Calculated properties

We ran PET-MAD-S 1.6 (machine-learned potential) on ordered Si₀.₁₂₅Ge₀.₈₇₅ (space group P3m1) and found that its elastic constant C44 is 33.51 GPa.